Formula & Case & Method & Remark & Atoms-in-molecules (AIM) charge of the reacting Hf atom at the transition state [e] & Atoms-in-molecules (AIM) charge of the reacting Cl atom at the transition state [e] \\
\hline
amorphous HfO2 with 6.7 OH/nm² & reaction O-H* + HfCl4 → O-HfCl3* + HCl at a full inhibitor layer of trimethoxy(phenyl)silane (bound by SiPh(OMe)3 + H* → SiC8H11O2* + CH4O; 2.5 per nm²), 1.19 nm² cell & r²SCAN+rVV10 & an unconfirmed saddle; one patch of a glass that a learned potential made; other bonds change too & 2.57 & -0.49 \\